1. AuOSc3(110) (space group Imma, orthorhombic): r2SCAN+rVV10 surface energy 1.91 J/m2
2. Ca2Ga2S5 (space group Pbca), (100) surface: r2SCAN (remark: may be polar) surface energy 0.74 J/m2
3. AgAl5S8(210) (space group F-43m, cubic): r2SCAN+rVV10 surface energy 0.67 J/m2
4. SeSi2(010) (space group Cmcm, orthorhombic): r2SCAN surface energy 0.04 J/m2
5. BaTe4Y2(001) (space group Pnma, orthorhombic): r2SCAN surface energy 0.50 J/m2
6. Co3GaZr2(10-11) (space group P6_3/mmc, hexagonal): r2SCAN surface energy 2.14 J/m2
7. Cu13Al3 (space group P4/mmm), (113) surface: r2SCAN surface energy 1.59 J/m2
8. Cd4NaP3(0001) (space group R-3m, rhombohedral): r2SCAN+rVV10 surface energy 0.51 J/m2
9. B2Fe5(010) (space group Cmmm, orthorhombic): r2SCAN+rVV10 surface energy 3.01 J/m2
10. Co4Fe5(210) (space group I4/mmm, tetragonal): r2SCAN surface energy 2.84 J/m2
11. Ag3Al (space group R3), (2-1-13) surface: r2SCAN surface energy 1.17 J/m2
12. ilmenite-type NiO3Ti(0001): r2SCAN surface energy 1.13 J/m2
13. Ca4SiO6 (space group R-3c), (01-12) surface: r2SCAN surface energy 1.14 J/m2
14. Sn2P2S6 (space group P21/c), (001) surface: r2SCAN+rVV10 surface energy 0.27 J/m2
15. δ-MoN (space group P63mc), (30-31) surface: r2SCAN surface energy 2.47 J/m2
16. double perovskite IrLa2O6Zn(10-2): r2SCAN surface energy 1.31 J/m2